Within GGA-PBEsol, K2H4PN (Pm) (remark: doubtful) is found to have a hole effective mass (harmonic mean over directions) of 2.704 mₑ.